Computed values

Q: What does SG4 give for Li2SrAsH (Cmcm)?
A: The compression modulus is 40 GPa.

Task: estimate the HSE06 result for the (100) surface of TlPbBr3 (Cmcm) (8.7 Å thick film).
Answer: γ_surf 0.14 J m⁻²

Task: estimate the LDA result for a neutral vacancy on the platinum sublattice (V_Pt) (site 2 of 4) in Ca2MgPt7P3 (I-4m2) (supercell size: 26 atoms, reference: pure elements) (remark: doubtful: it includes the strain energy of another functional's geometry).
Answer: E_f 1.90 eV

Q: What does PBEsol+DMFT give for the (11-20) surface of V2NAs (P63/mmc) (4.6 Å film)?
A: The largest long-lived d-shell local moment in the paramagnetic state is 0.510 μ_B, the instantaneous d-shell moment (maximum over sites) is 1.872 μ_B and the quasiparticle mass enhancement factor m*/mb is 1.429.

Q: What does r²SCAN give for lithium on the copper site (Li_Cu) (site 2 of 2) in BaCu3O4 (Cmmm) (1 out of 12)?
A: The cell parameter a is 5.488 Å, the lattice parameter b is 10.94 Å, the c is 3.965 Å, the average bond length at the dopant site (4 nearest neighbors) is 1.987 Å and the relative change in mean atomic volume is -0.364 %.

Task: estimate the r²SCAN result for silicon on the aluminum site (Si_Al) (next to 8 Al and 4 Ti) in TiMoAl6 (P4/mmm) (1 out of 24).
Answer: density of states within about 0.4 eV of the Fermi energy 0.316 states/eV per atom

Task: estimate the rVV10 result for neutral antisite selenium on the tellurium sublattice (Se_Te) (site 1 of 2) in ordered HfSSe0.6Te0.4 (Cm) (supercell size: 30 atoms, reference: pure elements).
Answer: E_f -0.83 eV

Q: What does r²SCAN give for ordered LuSe0.5S0.5 (P4/mmm)?
A: The density is 9.258 g/cc, the ⟨dNN⟩ is 2.744 Å, the average distance d_avg from S to the 6 nearest atoms is 2.744 Å and the average distance d_avg from Se to the 6 nearest atoms is 2.744 Å.

Task: estimate the HSE06 result for the (010) surface of MnFe3Co (Imm2) (5.2 Å film) (remark: doubtful: the result may owe much to the strain of another method's geometry).
Answer: maximum local spin moment 3.979 μ_B

Q: What does TM give for the (110) surface of TiAgCuAl (P4mm) (8.0 Å thick film)?
A: The WF is 4.12 eV.

Task: estimate the HSE06 result for the (010) surface of Cu2ZnSiS3Se (Cm) (11.1 Å thick film).
Answer: IP 6.35 eV

Q: What does optPBE-vdW give for Cu3Ge (P63/mmc)?
A: The density of states within about 0.4 eV of the Fermi energy is 0.280 states/eV per atom.

Task: estimate the HSE12s result for a neutral Al vacancy (site 3 of 5) in Ca2AgAl7 (P4mm) (40-atom cell).
Answer: density of states within about 0.4 eV of the Fermi energy 0.247 states/eV per atom

Task: estimate the HSE06 result for the (001) surface of IrCo (Pnma) (10.3 Å thick film) (remark: doubtful: it includes the strain energy of another functional's geometry).
Answer: γ_surf 1.74 J m⁻²

Task: estimate the r²SCAN result for the (100) surface of SrGaN (P4/nmm) (9.4 Å film).
Answer: density of states within about 0.2 eV of the Fermi energy 0.246 states/eV per atom

Task: estimate the PET-OMAD-S (machine-learned potential) result for SrYAuSe2S (Pm) (remark: doubtful: the cell and its end members may not have kept one structure).
Answer: excess enthalpy over a mechanical mixture of P21/m SrYAuSe3 and P21/m SrYAuS3 18.01 meV per atom